Computed values

Na8As2S in C2/m
functional: r²SCAN
As 4s orbital occupancy per atom: 1.8
As 4s-band center vs. VBM (occupied states): -9.04 eV
As 4p orbital occupancy per atom: 4.8
As 4p-band center vs. VBM (occupied states): -0.86 eV
S 3p orbital occupancy per atom: 5.4
S 3p-band center vs. VBM (occupied states): -2.56 eV